DFT results

When the isolated Sn adatom on Ag(111) at an A step (square microfacet) is calculated with r²SCAN+rVV10, the distance to the nearest Ag atom (at the step's foot) is 2.83 Å, the Bader charge (at the step's foot) is 0.27 e and the magnitude of its Hirshfeld spin moment (at the step's foot) is 0.00 μB.